First-principles data

In3Ga5Se5S3 (P3m1), -0.75% biaxial strain in the (0001) plane
functional: B1WC
calculated VBM–CBM gap: 1.77 eV

ordered Ge₀.₅Si₀.₅C (P-6m2), under an applied pressure of 3 GPa
functional: r²SCAN+D3(BJ)
volume: 13.8 Å³ per atom

Al2CO (I-42d), -2% uniaxial strain along [100]
functional: GGA-PBEsol
strain energy: 1.103 meV/atom
σ (uniaxial, tension positive): -1.464 GPa

Sr₄LiB₃N₆ (Im-3m)
functional: r²SCAN0
calculated smallest direct gap: 5.200 eV

NiPt (Pm-3m)
functional: HISS
calculated VBM–CBM gap: 0.00 eV
measured: Pt0.5Ni0.5 (alloy, disordered fcc, Fm-3m): band gap = 0 eV (a metal, no gap)

C₃GeSi₁₀ (R3m)
functional: GGA-PBEsol
formation energy: 0.35 eV per atom

Al3GaPAs3 (R3m)
functional: PET-OMAD-S (machine-learned potential)
volume: 22.2 Å³ per atom

ordered Si₀.₅Ge₀.₅ (P3m1)
functional: r²SCAN
theoretical density: 3.914 g/cm3
average nearest-neighbor distance ⟨dNN⟩: 2.394 angstrom
length of lattice vector a: 3.924 angstrom
lattice parameter c: 9.611 angstrom
mean Si-site bond distance (CN = 4): 2.394 angstrom

RhW (P4/mmm)
functional: sX-LDA
calculated VBM–CBM gap: 0.00 eV
measured: RhW (phase not stated): band gap = 0 eV (a metal, no gap)

CuScCaTe₃ (Cmcm)
functional: r²SCAN
lowest ω_opt(Γ) (< 0 if imaginary): 44.87 cm-1

RhNi2Sn (P4/mmm)
functional: HSE
formation energy: -0.35 eV per atom

NiHfSi (P4/nmm)
functional: DFT-LDA
volume: 14.0 Å³ per atom

AlPtMoW (F-43m)
functional: MACE-MPA-0 (machine-learned potential)
formation energy: -0.17 eV per atom

WIrO₄ (I4₁md)
functional: HSE
maximum site-projected spin moment: 0.571 Bohr magnetons

RhZrSb (F-43m)
functional: r²SCAN
remark: without LO-TO splitting
top zone-centre optical mode: 207 cm-1

ZrSSe (P3m1), under an applied pressure of 1.5 GPa
functional: GFN1-xTB (tight binding)
remark: doubtful: it relaxed to a cell whose proportions differ from the given one's by over 8%
volume: 22.3 Å³ per atom

AlB2-type YB₂
functional: r²SCAN
electrical resistivity at 300 K: 14.5 μΩ cm
measured: resistivity = 39 μΩ cm (298 K)

Rh₂FeTi₃ (P4/mmm)
functional: GGA-PBEsol
calculated VBM–CBM gap: 0.00 eV

Mg2CdPt3Zn2 (Immm)
functional: r²SCAN
volume: 15.6 Å³ per atom

ZnPbK₂F₆ (Fm-3m)
functional: HSE06+BSE
ground-state direct-exciton binding energy: 1.239 eV
spectral position of the lowest-energy bright exciton: 4.919 eV
index of refraction n at a wavelength of 589 nm accounting for electron-hole attraction: 1.698

AgF₂H (P6₃/mmc)
functional: GGA-PBEsol
lowest ω_opt(Γ) (< 0 if imaginary): 22.29 cm-1
mean electronic dielectric constant ε∞: 2.477
directionally averaged long-wavelength refractive index: 1.574
birefringence (ne − no): 0.025

AuNb₂B₂ (Cmmm)
functional: GGA-PBEsol
density of states N(E) averaged over approximately EF ± 0.2 eV: 0.377 states/eV per atom
Hill-averaged shear modulus GH: 128.0 GPa
E_Hill: 324.5 GPa
Drude ħω_p (rms average over x, y and z): 4.329 eV
direction-averaged ρλ: 14.32 10⁻¹⁶ Ω m²
VRH Poisson's ratio: 0.268

Li2TlCl3 (Immm)
functional: r²SCAN
formation energy: -1.76 eV per atom

TaNO (C2/m)
functional: PET-OMat-S (machine-learned potential)
relative total energy (P21/c phase taken as zero): 19.65 meV/atom